[PET-OMat-S (machine-learned potential)] MnPtBi2O8 in Cmmm: lowest zone-center optical phonon frequency (negative if imaginary) = -54.05 cm-1
[MACE-MPA-0 (machine-learned potential)] Sr3Y4O9 in R3: lowest zone-center optical phonon frequency (negative if imaginary) = 81.72 cm-1
[PET-MAD-S 1.6 (machine-learned potential)] Pb2MgZnTe4 in Pm: lowest zone-center optical phonon frequency (negative if imaginary) = 21.02 cm-1
[PET-OMat-S (machine-learned potential)] Cd2Hg4Se3Te3 in P3m1: lowest zone-center optical phonon frequency (negative if imaginary) = 15.84 cm-1
[MACE-MPA-0 (machine-learned potential)] RuPtPdCu in F-43m: lowest zone-center optical phonon frequency (negative if imaginary) = 102.9 cm-1
[rVV10] AuInF5 in P4/n: lowest zone-center optical phonon frequency (negative if imaginary) = -36.88 cm-1
[PET-OMat-S (machine-learned potential)] Cd5Ir6Al in Immm: lowest zone-center optical phonon frequency (negative if imaginary) = 29.76 cm-1
[PBEsol] V6Cr5In in Immm: lowest zone-center optical phonon frequency (negative if imaginary) = 128.4 cm-1